compound  symmetry  method  states at the Fermi level [per eV per atom]
orthorhombic Pd5Bi2  No. 66  r²SCAN  0.49